Computed values

When the gas-phase reaction [CaCl2]2 → 2 CaCl2 is calculated with a collision-limit estimate on r2SCAN-D4//PBE0-D3(BJ) (remark: not checked against measurements), the upper-limit estimate of log10(k_∞ / s⁻¹) at T = 200 °C is -6.6, the upper-limit estimate of log10(k_∞ / s⁻¹) at T = 300 °C is -2.5 and the upper-limit estimate of log10(k_∞ / s⁻¹) at T = 400 °C is 0.4. We ran a collision-limit estimate on CCSD(T)//PBE0-D3(BJ) on the gas-phase reaction As(nPr)3 → As(nPr)2 + nPr (remark: not checked against measurements) and found that its upper-limit estimate of log10(k_∞ / s⁻¹) at T = 200 °C is -8.7, its upper-limit estimate of log10(k_∞ / s⁻¹) at T = 300 °C is -3.5 and its upper-limit estimate of log10(k_∞ / s⁻¹) at T = 400 °C is 0.1. We ran a collision-limit estimate on ωB97M(2)//PBE0-D3(BJ) on the gas-phase reaction Ge(dmap)2 → Ge(dmap) + dmap (dmap: 1-dimethylamino-2-propoxo) (remark: not checked against measurements) and found that its upper-limit estimate of log10(k_∞ / s⁻¹) at T = 200 °C is -23.7, its upper-limit estimate of log10(k_∞ / s⁻¹) at T = 300 °C is -15.8 and its upper-limit estimate of log10(k_∞ / s⁻¹) at T = 400 °C is -10.2. We ran a collision-limit estimate on CCSD(T)//PBE0-D3(BJ) on the gas-phase reaction AlMe2(OMe) → AlMe2 + OMe (remark: not checked against measurements) and found that its upper-limit estimate of log10(k_∞ / s⁻¹) at T = 200 °C is -36.3, its upper-limit estimate of log10(k_∞ / s⁻¹) at T = 300 °C is -26.8 and its upper-limit estimate of log10(k_∞ / s⁻¹) at T = 400 °C is -20.1. When the gas-phase reaction Ir(allyl)(CO)3 → Ir(allyl)(CO)2 + CO is calculated with a collision-limit estimate on ωB97M-V//PBE0-D3(BJ) (remark: not checked against measurements), the upper-limit estimate of log10(k_∞ / s⁻¹) at T = 200 °C is 10.8, the upper-limit estimate of log10(k_∞ / s⁻¹) at T = 300 °C is 12.0 and the upper-limit estimate of log10(k_∞ / s⁻¹) at T = 400 °C is 12.9. When the gas-phase reaction GeH2Et2 → GeH2Et + Et is calculated with a collision-limit estimate on ωB97M(2)//PBE0-D3(BJ) (remark: not checked against measurements), the upper-limit estimate of log10(k_∞ / s⁻¹) at T = 200 °C is -15.1, the upper-limit estimate of log10(k_∞ / s⁻¹) at T = 300 °C is -8.9 and the upper-limit estimate of log10(k_∞ / s⁻¹) at T = 400 °C is -4.6. We ran a collision-limit estimate on CCSD(T)//PBE0-D3(BJ) on the gas-phase reaction GaH3(CO) → GaH3 + CO (remark: not checked against measurements) and found that its upper-limit estimate of log10(k_∞ / s⁻¹) at T = 200 °C is 12.8. We ran a collision-limit estimate on ωB97M-V//PBE0-D3(BJ) on the gas-phase reaction ZrEtCl3 → ZrEtCl2 + Cl (remark: not checked against measurements) and found that its upper-limit estimate of log10(k_∞ / s⁻¹) at T = 200 °C is -37.7, its upper-limit estimate of log10(k_∞ / s⁻¹) at T = 300 °C is -28.2 and its upper-limit estimate of log10(k_∞ / s⁻¹) at T = 400 °C is -21.5. When the gas-phase reaction PbCl4 → PbCl3 + Cl is calculated with a collision-limit estimate on CCSD(T)//PBE0-D3(BJ) (remark: not checked against measurements), the upper-limit estimate of log10(k_∞ / s⁻¹) at T = 200 °C is -9.5, the upper-limit estimate of log10(k_∞ / s⁻¹) at T = 300 °C is -4.8 and the upper-limit estimate of log10(k_∞ / s⁻¹) at T = 400 °C is -1.5. We ran a collision-limit estimate on ωB97M-V//PBE0-D3(BJ) on the gas-phase reaction MnBr(CO)5 → MnBr(CO)4 + CO (remark: not checked against measurements) and found that its upper-limit estimate of log10(k_∞ / s⁻¹) at T = 200 °C is 6.3, its upper-limit estimate of log10(k_∞ / s⁻¹) at T = 300 °C is 8.4 and its upper-limit estimate of log10(k_∞ / s⁻¹) at T = 400 °C is 9.9. When the gas-phase reaction GeCl3(NEt2) → GeCl3 + NEt2 is calculated with a collision-limit estimate on PBE0-D3(BJ) (remark: not checked against measurements), the upper-limit estimate of log10(k_∞ / s⁻¹) at T = 200 °C is -11.1, the upper-limit estimate of log10(k_∞ / s⁻¹) at T = 300 °C is -5.7 and the upper-limit estimate of log10(k_∞ / s⁻¹) at T = 400 °C is -2.0. When the gas-phase reaction ScF → Sc + F is calculated with a collision-limit estimate on ωB97M-V//PBE0-D3(BJ) (remark: not checked against measurements; spin-contaminated; a ground state's spin is unsure), the upper-limit estimate of log10(k_∞ / s⁻¹) at T = 200 °C is -49.4, the upper-limit estimate of log10(k_∞ / s⁻¹) at T = 300 °C is -38.0 and the upper-limit estimate of log10(k_∞ / s⁻¹) at T = 400 °C is -30.0. When the gas-phase reaction Cu(hfac)2(thf) → Cu(hfac)2 + THF (hfac: hexafluoroacetylacetonato, thf: tetrahydrofuran) is calculated with a collision-limit estimate on ωB97M-V//PBE0-D3(BJ) (remark: not checked against measurements), the upper-limit estimate of log10(k_∞ / s⁻¹) at T = 200 °C is 11.5 and the upper-limit estimate of log10(k_∞ / s⁻¹) at T = 300 °C is 12.8. We ran a collision-limit estimate on ωB97M-V//PBE0-D3(BJ) on the gas-phase reaction LaCl3(thf) → LaCl3 + THF (thf: tetrahydrofuran) (remark: not checked against measurements) and found that its upper-limit estimate of log10(k_∞ / s⁻¹) at T = 200 °C is 4.1, its upper-limit estimate of log10(k_∞ / s⁻¹) at T = 300 °C is 6.6 and its upper-limit estimate of log10(k_∞ / s⁻¹) at T = 400 °C is 8.4. When the gas-phase reaction SnCl2(NMe2)2 → SnCl(NMe2)2 + Cl is calculated with a collision-limit estimate on PBE0-D3(BJ) (remark: not checked against measurements), the upper-limit estimate of log10(k_∞ / s⁻¹) at T = 200 °C is -20.4, the upper-limit estimate of log10(k_∞ / s⁻¹) at T = 300 °C is -13.7 and the upper-limit estimate of log10(k_∞ / s⁻¹) at T = 400 °C is -9.0. When the gas-phase reaction Al(iBu)3 → Al(iBu)2 + iBu is calculated with a collision-limit estimate on CCSD(T)//PBE0-D3(BJ) (remark: not checked against measurements), the upper-limit estimate of log10(k_∞ / s⁻¹) at T = 200 °C is -15.2, the upper-limit estimate of log10(k_∞ / s⁻¹) at T = 300 °C is -8.7 and the upper-limit estimate of log10(k_∞ / s⁻¹) at T = 400 °C is -4.2. When the gas-phase reaction Co(dmae)3 → Co(dmae)2 + dmae (dmae: 2-dimethylaminoethoxo) is calculated with a collision-limit estimate on ωB97M-V//PBE0-D3(BJ) (remark: not checked against measurements; a ground state's spin is unsure), the upper-limit estimate of log10(k_∞ / s⁻¹) at T = 200 °C is 3.6, the upper-limit estimate of log10(k_∞ / s⁻¹) at T = 300 °C is 6.5 and the upper-limit estimate of log10(k_∞ / s⁻¹) at T = 400 °C is 8.6. We ran a collision-limit estimate on PBE0-D3(BJ) on the gas-phase reaction Fe(CO)4(NH3) → Fe(CO)4 + NH3 (remark: not checked against measurements; a ground state's spin is unsure) and found that its upper-limit estimate of log10(k_∞ / s⁻¹) at T = 200 °C is 8.8, its upper-limit estimate of log10(k_∞ / s⁻¹) at T = 300 °C is 10.6 and its upper-limit estimate of log10(k_∞ / s⁻¹) at T = 400 °C is 11.8. We ran a collision-limit estimate on ωB97M(2)//PBE0-D3(BJ) on the gas-phase reaction [Au(Me-amd)]2 → 2 Au(Me-amd) (Me-amd: N,N'-dimethylacetamidinato) (remark: not checked against measurements) and found that its upper-limit estimate of log10(k_∞ / s⁻¹) at T = 200 °C is -34.0, its upper-limit estimate of log10(k_∞ / s⁻¹) at T = 300 °C is -24.4 and its upper-limit estimate of log10(k_∞ / s⁻¹) at T = 400 °C is -17.6. When the gas-phase reaction Fe(acac)2 → Fe(acac) + acac (acac: acetylacetonato) is calculated with a collision-limit estimate on ωB97M-V//PBE0-D3(BJ) (remark: not checked against measurements; spin-contaminated; a ground state's spin is unsure), the upper-limit estimate of log10(k_∞ / s⁻¹) at T = 200 °C is -31.3, the upper-limit estimate of log10(k_∞ / s⁻¹) at T = 300 °C is -22.2 and the upper-limit estimate of log10(k_∞ / s⁻¹) at T = 400 °C is -15.8. When the gas-phase reaction Ir(EtCp)(C2H4)2 → Ir(C2H4)2 + EtCp is calculated with a collision-limit estimate on PBE0-D3(BJ) (remark: not checked against measurements), the upper-limit estimate of log10(k_∞ / s⁻¹) at T = 200 °C is -18.3, the upper-limit estimate of log10(k_∞ / s⁻¹) at T = 300 °C is -11.5 and the upper-limit estimate of log10(k_∞ / s⁻¹) at T = 400 °C is -6.8. When the gas-phase reaction WF5(NEtMe) → WF5 + NEtMe is calculated with a collision-limit estimate on ωB97M(2)//PBE0-D3(BJ) (remark: not checked against measurements), the upper-limit estimate of log10(k_∞ / s⁻¹) at T = 200 °C is -14.3, the upper-limit estimate of log10(k_∞ / s⁻¹) at T = 300 °C is -8.2 and the upper-limit estimate of log10(k_∞ / s⁻¹) at T = 400 °C is -4.0. We ran a collision-limit estimate on ωB97M(2)//PBE0-D3(BJ) on the gas-phase reaction PdCl2(PMe3)2 → PdCl(PMe3)2 + Cl (remark: not checked against measurements) and found that its upper-limit estimate of log10(k_∞ / s⁻¹) at T = 200 °C is -22.8, its upper-limit estimate of log10(k_∞ / s⁻¹) at T = 300 °C is -15.8 and its upper-limit estimate of log10(k_∞ / s⁻¹) at T = 400 °C is -10.8. We ran a collision-limit estimate on PBE0-D3(BJ) on the gas-phase reaction ReO3(OH) → ReO3 + OH (remark: not checked against measurements) and found that its upper-limit estimate of log10(k_∞ / s⁻¹) at T = 200 °C is -30.3, its upper-limit estimate of log10(k_∞ / s⁻¹) at T = 300 °C is -22.0 and its upper-limit estimate of log10(k_∞ / s⁻¹) at T = 400 °C is -16.1. We ran a collision-limit estimate on r2SCAN-D4//PBE0-D3(BJ) on the gas-phase reaction HfCl3(OiPr) → HfCl3 + OiPr (remark: not checked against measurements) and found that its upper-limit estimate of log10(k_∞ / s⁻¹) at T = 200 °C is -37.1, its upper-limit estimate of log10(k_∞ / s⁻¹) at T = 300 °C is -27.3 and its upper-limit estimate of log10(k_∞ / s⁻¹) at T = 400 °C is -20.5. We ran a collision-limit estimate on r2SCAN-D4//PBE0-D3(BJ) on the gas-phase reaction AlMe2(NMe2) → AlMe(NMe2) + Me (remark: not checked against measurements) and found that its upper-limit estimate of log10(k_∞ / s⁻¹) at T = 200 °C is -17.3, its upper-limit estimate of log10(k_∞ / s⁻¹) at T = 300 °C is -11.1 and its upper-limit estimate of log10(k_∞ / s⁻¹) at T = 400 °C is -6.7. When the gas-phase reaction SiH3(hmds) → SiH3 + hmds (hmds: bis(trimethylsilyl)amido) is calculated with a collision-limit estimate on r2SCAN-D4//PBE0-D3(BJ) (remark: not checked against measurements), the upper-limit estimate of log10(k_∞ / s⁻¹) at T = 200 °C is -25.8, the upper-limit estimate of log10(k_∞ / s⁻¹) at T = 300 °C is -17.9 and the upper-limit estimate of log10(k_∞ / s⁻¹) at T = 400 °C is -12.4. We ran a collision-limit estimate on CCSD(T)//PBE0-D3(BJ) on the gas-phase reaction AsH3 → AsH2 + H (remark: not checked against measurements) and found that its upper-limit estimate of log10(k_∞ / s⁻¹) at T = 200 °C is -17.4, its upper-limit estimate of log10(k_∞ / s⁻¹) at T = 300 °C is -11.4 and its upper-limit estimate of log10(k_∞ / s⁻¹) at T = 400 °C is -7.2. When the gas-phase reaction WBr → W + Br is calculated with a collision-limit estimate on CCSD(T)//PBE0-D3(BJ) (remark: not checked against measurements; a ground state's spin is unsure), the upper-limit estimate of log10(k_∞ / s⁻¹) at T = 200 °C is -23.5, the upper-limit estimate of log10(k_∞ / s⁻¹) at T = 300 °C is -16.9 and the upper-limit estimate of log10(k_∞ / s⁻¹) at T = 400 °C is -12.3. When the gas-phase reaction Mg(allyl)2 → Mg(allyl) + allyl is calculated with a collision-limit estimate on ωB97M-V//PBE0-D3(BJ) (remark: not checked against measurements), the upper-limit estimate of log10(k_∞ / s⁻¹) at T = 200 °C is -6.0, the upper-limit estimate of log10(k_∞ / s⁻¹) at T = 300 °C is -1.6 and the upper-limit estimate of log10(k_∞ / s⁻¹) at T = 400 °C is 1.5. We ran a collision-limit estimate on r2SCAN-D4//PBE0-D3(BJ) on the gas-phase reaction MoCp(CO)2(NO) → MoCp(CO)(NO) + CO (remark: not checked against measurements; a ground state's spin is unsure) and found that its upper-limit estimate of log10(k_∞ / s⁻¹) at T = 200 °C is -8.0, its upper-limit estimate of log10(k_∞ / s⁻¹) at T = 300 °C is -3.5 and its upper-limit estimate of log10(k_∞ / s⁻¹) at T = 400 °C is -0.2. We ran a collision-limit estimate on r2SCAN-D4//PBE0-D3(BJ) on the gas-phase reaction TaCl4(NMe2) → TaCl3(NMe2) + Cl (remark: not checked against measurements) and found that its upper-limit estimate of log10(k_∞ / s⁻¹) at T = 200 °C is -24.4, its upper-limit estimate of log10(k_∞ / s⁻¹) at T = 300 °C is -17.2 and its upper-limit estimate of log10(k_∞ / s⁻¹) at T = 400 °C is -12.2.